Simulation summary

r²SCAN ΔSCF on r²SCAN+rVV10 geometries predicts that a surface Ga atom (bonded to 3 O, and to O of the adsorbate; 0.2 Å below the adsorbate-free surface's top heavy atom) beside reacted MoO2Cl2 (split into ClMoO2 (on Ga and O) and Cl (on Ga)) on bare (010) face of beta-Ga$_2$O$_3$ (at a coverage of 0.73/nm²) (remark: its lab check passed, but had no case like this; the surface is metastable, as it has a lower form; its calibration, in a metal, may not carry over; other products may be lower) has a Ga 2p3/2 BE (vs. E$_{vac}$ of the adsorbate-free surface, one-point calibration to experiment) of 1122.97 eV.